r2SCAN+U run on V4O5F7 in P1 finished: average net Bader charge per V atom = 2.34 e, average net Bader charge per O atom = -0.88 e, average net Bader charge per F atom = -0.70 e
r2SCAN meta-GGA run on intermetallic Pd6AgGa in P4/mmm finished: average net Bader charge per Pd atom = -0.15 e, average net Bader charge per Ag atom = 0.16 e, average net Bader charge per Ga atom = 0.72 e
r2SCAN meta-GGA run on intermetallic Ru4Rh4Pt in I4/mmm finished: average net Bader charge per Ru atom = 0.19 e, average net Bader charge per Rh atom = -0.07 e, average net Bader charge per Pt atom = -0.45 e
r2SCAN+U run on lithium thallium copper fluoride LiTlCuF6 in C2/c finished: average net Bader charge per Li atom = 0.92 e, average net Bader charge per Tl atom = 1.98 e, average net Bader charge per Cu atom = 1.47 e, average net Bader charge per F atom = -0.73 e
r2SCAN meta-GGA run on Y2ScCu3Ga4 in P-4m2 finished: average net Bader charge per Y atom = 1.69 e, average net Bader charge per Sc atom = 1.47 e, average net Bader charge per Cu atom = -0.76 e, average net Bader charge per Ga atom = -0.64 e
r2SCAN meta-GGA run on LuCd2SbO6 in R3 finished: average net Bader charge per Lu atom = 2.23 e, average net Bader charge per Cd atom = 1.31 e, average net Bader charge per Sb atom = 3.07 e, average net Bader charge per O atom = -1.32 e
r2SCAN+rVV10 run on praseodymium lutetium selenide PrLuSe3 in Cmcm finished: average net Bader charge per Pr atom = 1.89 e, average net Bader charge per Lu atom = 1.91 e, average net Bader charge per Se atom = -1.27 e
r2SCAN meta-GGA run on intermetallic CrRu2 in C2/m finished: average net Bader charge per Cr atom = 0.74 e, average net Bader charge per Ru atom = -0.37 e